The B–B complex (B_C–B_C) in 3C-carborundum (3C polytype, charge +1, spin 1/2, about Cs symmetry, nucleus: Si with 3 C at 1.86 to 1.90 Å and 1 B at 2.14 Å, 2.14 Å from the atom with the most spin, mean of 2 alike) was studied in DD-PBE0 on HSE06 geometries (remark: probably depends on the cell's size), where its N↑ − N↓ in the atom's Voronoi cell equals 0.024 electrons.

Within HSE06 hybrid DFT, the W–Ba complex (W_Hf–Ba_Hf) in m-hafnium(IV) oxide (charge -2, spin 1, about C1 symmetry, nucleus: Hf with 7 O at 2.06 to 2.27 Å, 3.41 Å from the atom with the most spin) is found to have a N↑ − N↓ in the atom's Voronoi cell of 0.003 electrons and a d-projected spin magnetization within the atom's PAW sphere of 0.003 electrons.